Simulation summary

HSE06 hybrid DFT predicts that AgGaSn (Fmmm, no. 69) has a volume of 21.3 Å³ per atom.
Experiment gives unstrained TiN (Fm-3m) a plasma energy of 7 eV. DFT (PBEsol) predicts that TiN (+1.2% (111) biaxial strain) has a density of states within about 0.2 eV of the Fermi level of 0.412 states/eV per atom, a mean Fermi velocity of 7.130 10⁵ m/s, a Drude plasma energy (mean over directions) of 7.804 eV, a Drude plasma energy (in the basal plane) of 7.748 eV, a Drude plasma energy (along c) of 7.916 eV and a resistivity times mean free path, ρλ (mean over directions) of 6.013 10⁻¹⁶ Ω m².
HSE06 hybrid DFT predicts that Hf2PbC (P63/mmc) has a theoretical band gap of 0.00 eV.
r2SCAN+SOC predicts that La3YO (Pm-3m, no. 221) (at 0.5 GPa) has a volume of 27.7 Å³ per atom.
DFT (PBEsol) gives YCuSn (P4/nmm, no. 129) a lowest optical phonon at the zone centre (negative if imaginary) of 70.06 cm⁻¹, a resistivity from phonons at 300 K (in the basal plane) of 24.34 μΩ cm, a resistivity from phonons at 300 K (along c) of 36.57 μΩ cm, an electron-phonon coupling constant λ of 0.229 and an electrons' mean free path at 300 K of 9.640 nm.
r2SCAN meta-GGA predicts that Sc2InAlN4 (Pm) (+2% uniaxial strain along [010]) has a volume of 13.5 Å³ per atom.
r2SCAN meta-GGA gives In2GaAl2As5 (I-4m2, no. 119) (fixed In2GaAl2P5 cell) a theoretical smallest direct gap of 1.520 eV.
r2SCAN meta-GGA gives MgCd5Zn4Sn2 (I4/mmm, no. 139) a volume of 20.2 Å³ per atom.